DFT results

| crystal | symmetry | functional | perceptual lightness L* | CIELAB a* | CIELAB b* | C* |
|---|---|---|---|---|---|---|
| CaPdAs | P6₃/mmc, #194 | r2SCAN | 70 | -3 | 4 | 5 |
| Y₂Ga₂Al₃ | C2/m, #12 | r2SCAN | 81 | 0.00 | 1 | 1 |
| Cu₄AuSi | Imma, #74 | r2SCAN | 86 | 2 | 7 | 7 |
| La₂MgPd₃Sn₄ | P4̄m2, #115 | r2SCAN | 75 | 2 | 5 | 6 |
| CaPtAl₂Si | I4mm, #107 | r2SCAN | 78 | -2 | -2 | 3 |
| CoNi | P4/nmm, #129 | r2SCAN | 84 | 1 | -1 | 1 |
| Ca₂In₂Bi₃ | C2/m, #12 | r2SCAN+rVV10 | 78 | -3 | -4 | 5 |
| Y₃NiRh₂In₃ | P6̄2m, #189 | r2SCAN | 78 | -6 | 2 | 6 |
| La₂Au₄Ga₃Ge | P4̄m2, #115 | r2SCAN | 80 | -1 | 7 | 8 |
| Th₆Cd₇ | Pbam, #55 | r2SCAN | 88 | -1 | 0.00 | 1 |
| Sr₂YbReO₆ | Fm3̄m, #225 | r2SCAN | 37 | -1 | -5 | 5 |
| Tl₅PaS₆ | C2/m, #12 | r2SCAN+rVV10 | 60 | 4 | -6 | 7 |
| Sr2ZnGa | P21/m | r2SCAN | 75 | 3 | 2 | 4 |
| Y4Ga2Ge5 | P2/m | r2SCAN | 79 | 1 | 4 | 4 |
| Zr₂CuGeSi₃ | Cmcm, #63 | r2SCAN | 78 | -1 | 1 | 2 |
| YZrIr4 | F-43m | r2SCAN | 86 | -2 | -1 | 2 |
| EuPtH₆ | R3̄m, #166 | r2SCAN | 46 | -3 | -3 | 4 |
| La₃Ga₃Al₂ | Cmcm, #63 | r2SCAN | 76 | 0.00 | 1 | 1 |
| ScMgIn6 | P4/mmm | r2SCAN | 90 | 1 | 3 | 3 |
| CaLaPd4Al2 | P-6m2 | r2SCAN | 76 | 10 | 11 | 15 |
| AuSc₆Se₅ | C2/m, #12 | r2SCAN | 71 | 2 | 11 | 12 |
| TaNb₁₂Ir₃ | Pmmm, #47 | r2SCAN | 85 | -1 | 2 | 2 |
| Sc₂Ir₅AlB₂ | P4/mbm, #127 | r2SCAN | 76 | -1 | 2 | 2 |
| Ba₂ScPt₄Sn₃ | P4̄m2, #115 | r2SCAN | 72 | 4 | -1 | 4 |
| CeMn₂Si₂ | I4/mmm, #139 | r2SCAN | 75 | 0.00 | 3 | 3 |
| Hf₈C₃N₄ | C2/m, #12 | r2SCAN | 77 | -2 | 12 | 12 |
| Er2NiSn6 | Cmmm | r2SCAN | 81 | 2 | 3 | 4 |
| Sc₂Pt₄GaAl | P4/mmm, #123 | r2SCAN | 77 | 15 | 26 | 30 |
| BaPtZn₂ | Cmcm, #63 | r2SCAN | 80 | 0.00 | 12 | 12 |
| Ti₄CuInC₂ | P6̄m2, #187 | r2SCAN | 73 | -1 | -1 | 1 |
| Nb₂RhPt₆ | C2/m, #12 | r2SCAN | 81 | 2 | -3 | 4 |
| Y₄RhIn₁₂ | Im3̄m, #229 | r2SCAN | 82 | 0.00 | -1 | 1 |